Calculated properties

We ran RPBE//rev-vdW-DF2 on Ru(0001) with adsorbed OOH (remark: the same calculation in rev-vdW-DF2 missed its lab check; a bond is so stretched that an adsorbate may be little more than its pieces; some starts fell apart, so it may be short-lived) and found that its formation energy w.r.t. H2O(g) + H2(g) is 3.23 eV.
When surface-bound Al(CH3CH(CH2)CH3)Cl on the aluminum/cobalt-terminated (110) facet of CoAl is calculated with r2SCAN+rVV10//rev-vdW-DF2 (remark: the same calculation in rev-vdW-DF2 missed its lab check; the slab's lower magnetic state isn't used), the E_f (vs. Al(s), CH4(g), HCl(g), H2(g)) is -0.38 eV.